1. Y$_{2}$LaN$_{3}$ [#164]: MACE-MPA-0 (machine-learned potential) elastic tensor component C$_{44}$ 88.76 GPa, Poisson's ratio (Voigt–Reuss–Hill average) 0.230, longitudinal sound speed in the polycrystalline material 6.553 km/s, polycrystalline shear wave velocity 3.881 km/s, Debye temperature Θ$_{D}$ from the average sound velocity 507.6 K
2. Ti [#225]: LDA elastic tensor component C$_{44}$ 53.99 GPa, Poisson's ratio (Voigt–Reuss–Hill average) 0.388, longitudinal sound speed in the polycrystalline material 5.777 km/s [measured: Ti (P63/mmc): Poisson's ratio = 0.31 (polycrystal, 298 K), longitudinal speed of sound = 6070 m/s, or 6.07 km/s (298 K)]